Simulation summary

transition-state theory on rev-vdW-DF2//r2SCAN+rVV10 run on buckled-dimer p(2×2) phase of the clean (100) face of silicon, GeCl4 adsorbed, 1.18 nm² cell, gas at 10 Pa (remark: this method missed its lab check on desorption; a lower, reacted state exists) finished: log10(equilibrium coverage) of the molecularly adsorbed species at 250 °C, as a fraction of sites and with reactions neglected = -8.1
transition-state theory on HSE06-D3(BJ)//r2SCAN+rVV10 run on amorphous Si3N4 with 4.3 NH2 and 4.3 NH per nm², GeH4 adsorbed, 1.16 nm² cell, gas at 10 Pa (remark: not checked against measurements; one patch of a glass that a learned potential made; the slab has a lower form) finished: log10(equilibrium coverage) of the molecularly adsorbed species at 250 °C, as a fraction of sites and with reactions neglected = -6.8
transition-state theory on rev-vdW-DF2//r2SCAN+rVV10 run on a-Si2N2O surface with 1.7 NH2 nm⁻², 3.4 OH nm⁻² and 3.4 NH nm⁻², HfCl4 adsorbed, 1.18 nm² cell, gas at 10 Pa (remark: not checked against measurements; includes a surface proton's move; one patch of a glass that a learned potential made; the slab has a lower form) finished: log10(equilibrium coverage) of the molecularly adsorbed species at 250 °C, as a fraction of sites and with reactions neglected = 0.0
transition-state theory on rev-vdW-DF2//r2SCAN+rVV10 run on pristine (100) surface of TiN, SiH2I2 adsorbed on a full inhibitor layer of aniline (bound by aniline → C6H6N* + ½ H2; 4.5 per nm²), 1.78 nm² cell, gas at 10 Pa (remark: not checked against measurements; with estimated vibrations) finished: log10(equilibrium coverage) of the molecularly adsorbed species at 400 °C, as a fraction of sites and with reactions neglected = -11.5
transition-state theory on ωB97M-V//r2SCAN+rVV10 run on amorphous Ta2O5 with 4.7×10¹⁴ OH/cm², bis(ethylcyclopentadienyl)ruthenium adsorbed on a full inhibitor layer of (dimethylamino)trimethylsilane (bound by SiMe3(NMe2) + H* → SiC3H9* + C2H7N; 3.9 per nm²), 1.27 nm² cell, gas at 10 Pa (remark: not checked against measurements; crowded by its periodic images; one patch of a glass that a learned potential made; the slab has a lower form; with estimated vibrations) finished: log10(equilibrium coverage) of the molecularly adsorbed species at 250 °C, as a fraction of sites and with reactions neglected = -6.4
transition-state theory on HSE06-D3(BJ)//r2SCAN+rVV10 run on amorphous HfO2 with 6.7×10¹⁴ OH/cm², tricarbonyl(trimethylenemethane)ruthenium adsorbed on a full inhibitor layer of aniline (bound by aniline + OH* → C6H6N* + H2O; 4.2 per nm²), less one molecule per cell,, 1.19 nm² cell, gas at 10 Pa (remark: not checked against measurements; one patch of a glass that a learned potential made; with estimated vibrations) finished: log10(equilibrium coverage) of the molecularly adsorbed species at 250 °C, as a fraction of sites and with reactions neglected = -9.3
transition-state theory on r2SCAN+rVV10 run on Mo (110), bare, GaCl3 adsorbed on a full inhibitor layer of butanethiol (bound by BuSH → C4H9S* + ½ H2; 5.9 per nm²), less one molecule per cell,, 1.54 nm² cell, gas at 10 Pa (remark: not checked against measurements; with estimated vibrations) finished: log10(equilibrium coverage) of the molecularly adsorbed species at 250 °C, as a fraction of sites and with reactions neglected = -9.4
transition-state theory on rev-vdW-DF2//r2SCAN+rVV10 run on amorphous SiO2 with 4.1×10¹⁴ OH/cm², pentakis(dimethylamido)tantalum adsorbed on a full inhibitor layer of acetic acid (bound by AcOH + OH* → C2H3O2* + H2O; 3.4 per nm²), 1.45 nm² cell, gas at 10 Pa (remark: not checked against measurements; one patch of a glass that a learned potential made; the slab has a lower form; with estimated vibrations) finished: log10(equilibrium coverage) of the molecularly adsorbed species at 250 °C, as a fraction of sites and with reactions neglected = -13.9
transition-state theory on r2SCAN+rVV10 run on amorphous Al2O3 with 7.2×10¹⁴ OH/cm², bis(ethylbenzene)molybdenum adsorbed on a full inhibitor layer of aniline (bound by aniline + OH* → C6H6N* + H2O; 4.5 per nm²), less one molecule per cell,, 1.11 nm² cell, gas at 10 Pa (remark: not checked against measurements; one patch of a glass that a learned potential made; the slab has a lower form; with estimated vibrations) finished: log10(equilibrium coverage) of the molecularly adsorbed species at 250 °C, as a fraction of sites and with reactions neglected = -6.9
transition-state theory on r2SCAN+rVV10 run on clean NiSi(010) (Pnma setting, b the shortest axis), butanethiol adsorbed, 1.13 nm² cell, gas at 10 Pa (remark: not checked against measurements; the slab has a lower form) finished: log10(equilibrium coverage) of the molecularly adsorbed species at 250 °C, as a fraction of sites and with reactions neglected = -1.0
transition-state theory on rev-vdW-DF2//r2SCAN+rVV10 run on Ru (0001), bare, trichloro(cyclopentadienyl)hafnium adsorbed, 1.01 nm² cell, gas at 10 Pa (remark: this method missed its lab check on desorption; the adsorbed molecule has a nearly broken bond) finished: log10(equilibrium coverage) of the molecularly adsorbed species at 250 °C, as a fraction of sites and with reactions neglected = 0.0
transition-state theory on rev-vdW-DF2//r2SCAN+rVV10 run on bare Cu(111), tetraisopropoxohafnium adsorbed, 1.48 nm² cell, gas at 10 Pa (remark: this method missed its lab check on desorption) finished: log10(equilibrium coverage) of the molecularly adsorbed species at 250 °C, as a fraction of sites and with reactions neglected = -2.6
transition-state theory on optB88-vdW//r2SCAN+rVV10 run on bare tetragonal W2N(001), of the β-Mo2N type, aniline adsorbed, 1.46 nm² cell, gas at 10 Pa (remark: not checked against measurements; its electronic state is in doubt; the slab has a lower form) finished: log10(equilibrium coverage) of the molecularly adsorbed species at 250 °C, as a fraction of sites and with reactions neglected = 0.0
transition-state theory on HSE06-D3(BJ)//r2SCAN+rVV10 run on a-WO3 surface (4.1 OH nm⁻²) representing the native oxide of tungsten, tricarbonyl(trimethylenemethane)ruthenium adsorbed on a full inhibitor layer of butylphosphonic acid (bound by BuPO3H2 + OH* → PC4H10O3* + H2O; 1.4 per nm²), less one molecule per cell,, 1.46 nm² cell, gas at 10 Pa (remark: not checked against measurements; one patch of a glass that a learned potential made; with estimated vibrations) finished: log10(equilibrium coverage) of the molecularly adsorbed species at 250 °C, as a fraction of sites and with reactions neglected = -6.2
transition-state theory on rev-vdW-DF2//r2SCAN+rVV10 run on amorphous TiO2 with 4.1×10¹⁴ OH/cm², tetrakis(dimethylamido)hafnium adsorbed on a full inhibitor layer of (dimethylamino)trimethylsilane (bound by SiMe3(NMe2) + H* → SiC3H9* + C2H7N; 3.4 per nm²), less one molecule per cell,, 1.46 nm² cell, gas at 10 Pa (remark: not checked against measurements; one patch of a glass that a learned potential made; with estimated vibrations) finished: log10(equilibrium coverage) of the molecularly adsorbed species at 250 °C, as a fraction of sites and with reactions neglected = -8.3
transition-state theory on rev-vdW-DF2//r2SCAN+rVV10 run on W (110), bare, Mo(CO)6 adsorbed on a full inhibitor layer of pyridine (bound by pyridine → C5H4N* + ½ H2; 4.7 per nm²), less one molecule per cell,, 1.48 nm² cell, gas at 10 Pa (remark: not checked against measurements; with estimated vibrations) finished: log10(equilibrium coverage) of the molecularly adsorbed species at 250 °C, as a fraction of sites and with reactions neglected = -6.4
transition-state theory on HSE06-D3(BJ)//r2SCAN+rVV10 run on hydroxylated monoclinic ZrO2(-111) facet bearing 4.5 bridging OH groups per square nanometer, bis(ethylcyclopentadienyl)ruthenium adsorbed on a full inhibitor layer of aniline (bound by aniline + OH* → C6H6N* + H2O; 2.3 per nm²), less one molecule per cell,, 1.33 nm² cell, gas at 10 Pa (remark: not checked against measurements; with estimated vibrations) finished: log10(equilibrium coverage) of the molecularly adsorbed species at 250 °C, as a fraction of sites and with reactions neglected = -1.3
transition-state theory on optB88-vdW//r2SCAN+rVV10 run on Co (0001), bare, tricarbonyl(trimethylenemethane)ruthenium adsorbed on a full inhibitor layer of 3-hexyne (bound by hexyne → C6H9* + ½ H2; 3.4 per nm²), 1.47 nm² cell, gas at 10 Pa (remark: not checked against measurements; with estimated vibrations) finished: log10(equilibrium coverage) of the molecularly adsorbed species at 250 °C, as a fraction of sites and with reactions neglected = -8.5
transition-state theory on HSE06-D3(BJ)//r2SCAN+rVV10 run on amorphous MoO3 with 4.1 OH per nm² (a model of molybdenum's native oxide), HfI4 adsorbed, 1.46 nm² cell, gas at 10 Pa (remark: not checked against measurements; includes a rearrangement of the surface; one patch of a glass that a learned potential made) finished: log10(equilibrium coverage) of the molecularly adsorbed species at 250 °C, as a fraction of sites and with reactions neglected = -1.3
transition-state theory on optB88-vdW//r2SCAN+rVV10 run on Pt (111), bare, bis(cyclopentadienyl)dimethylhafnium adsorbed, 1.07 nm² cell, gas at 10 Pa (remark: not checked against measurements; a lower, reacted state exists; its electronic state is in doubt) finished: log10(equilibrium coverage) of the molecularly adsorbed species at 250 °C, as a fraction of sites and with reactions neglected = -0.6